Computed values

When rock salt Zn0.67Mg0.33O with Ga on 12.5% of the cation sites and compensating vacancies on 6.25% of the cation sites (stress-free, one quasi-random Zn23Mg16Ga6O48 cell) is calculated with HSE06 on r2SCAN+rVV10 geometries (remark: not checked against measurements), the ΔE_VBM with respect to the wurtzite phase (aligned at anion sites) is 0.14 eV and the conduction band edge position relative to the wurtzite conduction band edge, aligned at the anions is 0.60 eV. When a free pair of neutral gallium and tellurium atoms (minimum-energy electronic state among those found) is calculated with scalar-relativistic r2SCAN (remark: the basis may hold a barely bound electron too tightly), the highest occupied molecular orbital (HOMO) energy at r = 0.4 Å is -0.70 eV. When P substituting for Co at the coincidence interface of B20 CoSi(001) with O-terminated α-quartz SiO2(0001) (substituting on the most open Co site, one solute atom per 1.54 nm², matched at 8:7 surface cells, rotated by 0°, SiO2 strained by 2.9% and 1.8%) is calculated with r²SCAN (remark: not checked against measurements; an idealized interface, with no sites tried inside the SiO2; the partner has distorted; the host has moments that may be an artifact; the interface was relaxed in a higher electronic state), the E_seg vs. substitutional solute in bulk CoSi (E_seg < 0: segregation favored) is -3.81 eV. We ran HSE06 + Boltzmann transport with a constant mean free path on LiCu₂Sn [P6₃/mmc] (r2SCAN-relaxed structure) (remark: not checked against measurements) and found that its transverse Lorentz-force magnetoresistance Δρ/ρ (mean over three axes, B × MFP = 100 T nm) is 1.2 %, its transverse Lorentz-force magnetoresistance Δρ/ρ (mean over three axes, B × MFP = 1000 T nm) is 24 %, its orbital LMR at B × MFP = 100 T nm (mean of three axes) is 0.33 % and its orbital LMR at B × MFP = 1000 T nm (mean of three axes) is 6.4 %. We ran r2SCAN+rVV10//rev-vdW-DF2 on cyclo[C(CHC)CHCHCHCHCH](ads) + O(ads) → cyclo[C(CHC)CHCCHCHCH](ads) + OH(ads) on Ru(0001) (remark: the same calculation in rev-vdW-DF2 missed its lab check) and found that its activation energy Ea (reference: reactants adsorbed separately) is 1.88 eV. When a titanium interstitial in magnesium oxide (μi = μi(pure element) for every species) is calculated with rev-vdW-DF2 with HSE06 band edges (remark: a lower state may be missing; an unsure finite-size correction; not checked against measurements), the defect formation enthalpy with the Fermi energy at midgap is 7.42 eV and the favored charge state for the Fermi level at the gap center is 3 e. When the reaction Cu* + CH3COOH(g) → Cu(CH3COO)* + H* (on O) at a top Cu atom (originally bonded to 1 O) on bare Cu2O(111) (1.24 nm² cell) is calculated with HSE06-D3(BJ)//r2SCAN+rVV10 (remark: not checked against measurements; a state may be metastable; another spin state is close in energy; its electronic state is in doubt), the reaction energy ΔE for taking up the ligand is -0.49 eV. When a surface Hf atom (bonded to 6 O, and to C of the adsorbate; 1.9 Å below the adsorbate-free surface's top heavy atom) beside intact adsorbed GaEt3 on hydroxylated (1̄11) face of monoclinic-phase HfO₂ bearing 2.3 terminal and 2.3 bridging OH groups per square nanometer (adsorbate coverage of 0.76 per nm²) is calculated with PBEsol ΔSCF on r2SCAN+rVV10 geometries (remark: its lab check passed, but had no case like this; less sure for a transition metal in a compound), the ΔEB(Hf 4f7/2) relative to the substrate line is 0.12 eV. When an O atom (bonded to 2 Ga and 1 Zn; 2.28 Å from the defect) at an O vacancy holding one H (charge -1; as H on metal; the missing O was bonded to 2 Ga and 1 Zn; nearest metals Zn at 1.4 Å, Ga at 1.4 Å, Ga at 2.0 Å, Zn at 3.4 Å and Zn at 3.7 Å) in amorphous InGaZnO4 (cooled at 3 K/ps) is calculated with HSE06 on r2SCAN geometries (remark: such values missed their lab check; a learned potential made the glass; it may ionize in a larger cell; metals trap two of the electrons, and in HSE06 such forms are almost never as stable as charge +1), the ¹⁷O quadrupolar coupling constant C_Q is -6.55 MHz. We ran r2SCAN with semicore states on an O atom (bonded to 3 Ga at 1.84 to 2.00 Å) in amorphous oxide of In and Ga in the atomic ratio 1:1 (quenched sample no. 4, free of defects) (remark: such values missed their lab check; a learned potential made the glass) and found that its ¹⁷O quadrupolar coupling constant C_Q is 4.06 MHz. We ran LDA + Landauer transport on NiAl (CsCl structure) Σ3 (111)[11̄0] STGB containing Mn substituted for Ni (1.76 solute atoms/nm²) (remark: the same calculation in r2SCAN missed its lab check on pure metals' clean boundaries; what a magnetic solute adds depends strongly on the functional; may not be converged) and found that its specific resistance of the spin-up channel is 1.51 fΩ m² and its spin-down areal resistance is 2.44 fΩ m². We ran RPBE-D3//r2SCAN+rVV10 on SiMe4 adsorbed on bare AlN(10-10) (coverage 1.08 per nm², intact) (remark: not checked against measurements; at best metastable, as a reacted form is lower in r2SCAN+rVV10) and found that its adsorption energy, defined as E(adsorbate/surface) − E(surface) − E(free adsorbate) is -0.87 eV. When aluminum vacancies in α-alumina (-3 charge state, 1 × 10²⁰ defects per cm³, excluding scattering by free carriers, isotropic average) is calculated with PBEsol (partly with r2SCAN force constants) + T-matrix and Boltzmann transport (remark: the same calculation in r2SCAN missed its lab check on dopants that give free carriers; the defect's scattering is probably a little low; the change in the bonds probably reaches beyond the atoms calculated; a lower structure may have been missed; this charge state may not be the stable one), the lattice thermal conductivity κL at 300 K for a boundary mean free path of 20 nm is 10.0 W/m·K, the lattice thermal conductivity κL at 300 K for a boundary mean free path of 100 nm is 15.7 W/m·K and the lattice thermal conductivity κL at 300 K for a boundary mean free path of 1000 nm is 23.0 W/m·K. We ran r2SCAN-D4/SMD//B3LYP-D4 with no outer waters on the aqueous conversion of [YCl2(H2O)6]⁺ (dodecahedral, singlet) to [YCl2(H2O)4]⁺ (octahedral, singlet) (mass-balanced with liquid-phase water) (remark: not checked against measurements) and found that its standard Gibbs energy change at 25 °C is 17.3 kJ/mol. When germanium at the nitrogen position in gallium nitride (spin state with total moment 3 μB for defect charge +2 and 2 μB for defect charge +1, metastable form of the defect at charge +1) is calculated with HSE (remark: such energies were too low in their lab check), the vertical luminescence energy for conduction-band electron capture, initial defect charge +2 is 1.77 eV, the vertical absorption energy for exciting an electron from the defect at charge +1 to the conduction band is 2.87 eV, the vertical photoluminescence energy for hole capture at charge +1 is 0.34 eV and the vertical excitation energy from the VBM to the defect level, initial charge state +2 is 1.44 eV. When heavily N-doped Si₃Ge (P-4m2) with 6.25% substitution on the Ge sublattice (7.5×10²⁰ cm⁻³) (ordered alloy, periodic array of neutral dopants, at the undoped r2SCAN lattice, site symmetry m, no spin-orbit coupling) is calculated with TASK on r2SCAN geometries (remark: not checked against measurements; another form is close in energy, and other methods may prefer it; other states lie between the host-like edges), the calculated occupied–unoccupied gap of the doped cell on the sampled k-grid is 0.548 eV. We ran scalar-relativistic r2SCAN on a free pair of neutral silicon and thallium atoms (lowest state found, positive when the dipole vector (− to +) points toward Tl) and found that its μ(R = 1.2 Å) is 0.43 D, its μ(R = 1.3 Å) is 0.61 D, its μ(R = 1.4 Å) is 0.78 D, its μ(R = 1.5 Å) is 0.95 D, its μ(R = 1.6 Å) is 1.11 D and its μ(R = 1.8 Å) is 1.40 D. We ran ωB97M-V/C-PCM//B3LYP-D4 with no outer waters on ligand substitution in aqueous medium ([TaO(OH)₃(H₂O)₂] + C₆H₈O₇ ⇄ [Ta(C₆H₆O₇)(OH)₃(H₂O)] + 2 H₂O) (ligand, in any protonation state: citrate) (remark: not checked against measurements, and ωB97M-V/SMD's mean absolute error on binding constants is 8.1 log units) and found that its logarithm of the equilibrium constant (log_10 K) at 25 °C is 13.1. We ran transition-state theory on ωB97M-V//r2SCAN+rVV10 with a CCSD(T) cluster correction on the etch step (*N)SiF3 + H2O(g) + H2O(g) → *NH + H2O(g) + SiF3(OH)(g) (H2O breaking the last Si-N back bond, with a second H2O as the proton's relay; once the site has reacted with 2 HF; the site also has a dative bond) on β-Si₃N₄(0001) surface with 6.0 NH₂ and 6.0 NH groups per nm² (1.50 nm^2 surface supercell) (remark: r2SCAN+rVV10 missed its lab check on barriers; a higher saddle may lie on the way; other bonds change too; the reference surface relaxed to a lower form) and found that its common logarithm of the elementary-step rate constant in s⁻¹ at 25 °C, referenced to the adsorbed state is -8.7, its common logarithm of the elementary-step rate constant in s⁻¹ at 250 °C, referenced to the adsorbed state is -0.7 and its common logarithm of the elementary-step rate constant in s⁻¹ at 600 °C, referenced to the adsorbed state is 3.5. When the rupture of the Si–N bond of SiF₃-N(SiH₃)₂ (a model cluster for silicon nitride) by a water molecule with the aid of the F⁻ anion in aqueous solution (second alternative to the lowest reaction path found, via an associative mechanism, 3 extra explicit waters, c(etchant) = 1 mol/L) is calculated with r2SCAN-D4/SMD//B3LYP-D4 (remark: this method missed its lab check; rough, as a constrained structure stands in for a saddle; ωB97M-V's Si-N barriers are far below those from measured etch rates), the effective activation Gibbs energy at 25 °C (maximum rise above the lowest preceding minimum, reactants included) is 72.8 kJ/mol. When Ru(tmm)(CO) adsorbed on Al-terminated RuAl(100) (tmm: trimethylenemethane) is calculated with optB88-vdW//rev-vdW-DF2 (remark: the same calculation in rev-vdW-DF2 missed its lab check), the E_f (vs. Ru(s), CH₄(g), H₂O(g), H₂(g)) is 4.32 eV. When the aqueous-phase reaction between HF and SiH₃(GeH₃) forming SiH₃F and GeH₄ (undissociated species, c = 1 mol/L, pure H2O as implicit solvent only) is calculated with r2SCAN-D4/SMD//B3LYP-D4 (remark: checked against only a few measurements; the continuum hydrates HF too weakly), the reaction Gibbs energy ΔrG at 25 °C is -96.2 kJ/mol. We ran HSE on substitutional Zn on an Al site near the amorphous Al₂O₃/amorphous InGaZn₄O₇ interface (interface 1, depth 0.9 Å into a-Al₂O₃, 4 oxygen neighbors) (remark: one site in one model) and found that its net spin moment of the cell at charge -1 is 0.00 Bohr magnetons, its length of the shortest bond formed by the Zn atom, with O, charge state -1 is 1.926 Å and its IAO-based partial atomic charge on Zn at total charge -1 is 1.53 e. When the model's 8 O atoms bonded to two Si and one Ti in the amorphous SiO2 in a stack of TiN(001)/a-SiO₂/TiN(001) MIM structure with 1.7 added oxygen atoms per nm² is calculated with PBEsol on r2SCAN geometries (remark: atoms' shifts narrowly missed their lab check; one small model of the interface; the shift's zero is unsure by a few tenths of an eV), the average initial-state O 1s core-level shift relative to the mean line in amorphous SiO₂ 3 to 5.5 Å from the metal is 0.65 eV, the minimum initial-state O 1s binding energy minus the mean value in the amorphous SiO₂ layer 3–5.5 Å from the metal is 0.39 eV and the O 1s ΔBE (initial state, max) vs. the a-SiO₂ average at 3–5.5 Å from the metal is 1.22 eV. We ran PBEsol + Kubo-Greenwood on Ir₃₅Si₆₅ with an amorphous structure (generated by the melt-quench method, ionic motion neglected) (remark: the same calculation in r2SCAN missed its lab check on glasses; the true value may be far higher, owing to localization; such Si-rich glasses come out far too low; a learned potential made the glass) and found that its ρ0 is 408 μΩ-cm. When gaseous AlH(NH2)⁻ (singlet, anion of: amidohydridoaluminium) is calculated with ωB97X-D3(BJ), the Hirshfeld charge of the aluminum atom is -0.36 e, the Hirshfeld charge of the lone H atom attached to the central Al atom is -0.28 e and the sum of Hirshfeld atomic charges in the amido ligand is -0.36 e. When polar o-phase (Pca21) Hf₀.₅Zr₀.₅O₂ containing uncompensated O vacancies at a site concentration of 1.56% (film orientation (001), biaxial strain -2%, one Hf₁₆Zr₁₆O₆₃ SQS, switching path: uniform, via tetragonal) is calculated with r2SCAN+rVV10, the average volume per cation in the transition-state structure is 32.60 Å^3 and the calculated energy band gap (at the transition state) is 1.66 eV. We ran transition-state theory on optB88-vdW//r2SCAN+rVV10 on bis(tert-butylimido)bis(dimethylamido)molybdenum adsorbed on pristine Mo(110) (simulation cell cross-section 1.54 nm²) (remark: not checked against measurements) and found that its Arrhenius activation energy of molecular desorption at 250 °C is 4.69 eV, its log10 of the molecular desorption rate constant in s⁻¹ at 150 °C is -31.9, its log10 of the molecular desorption rate constant in s⁻¹ at 250 °C is -21.2, its log10 of the molecular desorption rate constant in s⁻¹ at 350 °C is -14.0 and its log10 of the molecular desorption rate constant in s⁻¹ at 450 °C is -8.8. When a silicon dangling bond back-bonded to three nitrogen atoms near the interface of Si₃N₄ on polar GaN faces (1.0 Å into the amorphous Si3N4 from interface 2, the N face, (000-1), of GaN against Si3N4, total charge 0, reaction: Si-H + HF → Si-F + H2) is calculated with RPBE (remark: one path at one site in one model; not checked against measurements), the forward activation energy is 1.88 eV, the energy of the transition state relative to the final state is 1.52 eV and the reaction energy, ΔE is 0.37 eV. We ran DD-PBE0 on HSE06 geometries on the vacancy-vacancy pair (V(O)–V(O)) in A-lanthanum oxide (defect charge +1, electron spin 1/2, sites O (CN 6, ⟨O–La⟩ = 2.73 Å) and O (CN 4, ⟨O–La⟩ = 2.39 Å), point symmetry close to Cs) and found that its total spin-up minus spin-down population of the La atoms is 0.74 electrons and its total spin-up minus spin-down population of the O atoms is 0.26 electrons. We ran DD-PBE0 on HSE06 geometries on the gallium-vacancy pair (Ga(Zn)–V(Zn)) in zinc oxide (charge +1, spin 1, about Cs symmetry, nucleus: Zn with 4 O at 1.94 to 2.00 Å, 2.0 Å from the atom with the most spin, mean of 2 alike, the higher in isotropic coupling's size of 2 such) (remark: the isotropic part lacks core polarization) and found that its isotropic hyperfine coupling constant of ⁶⁷Zn is -9.99 MHz and its ⁶⁷Zn dipolar hyperfine coupling T (A∥ = a_iso + 2T) is -1.02 MHz. When a silicon self-interstitial in 4H-silicon carbide (4H polytype, charge -1, spin 1/2, about C1 symmetry, nucleus: Si with 4 C at 1.82 to 1.91 Å and 1 Si at 2.48 Å, 2.48 Å from the atom with the most spin) is calculated with HSE (remark: this charge is never the stable one), the spin density integrated over the atom's Voronoi cell is 0.037 electrons, the local s-channel spin population (PAW-sphere projection) is 0.002 electrons, the atomic p spin population ρp (PAW sphere) is -0.002 electrons and the d-projected spin magnetization within the atom's PAW sphere is 0.013 electrons.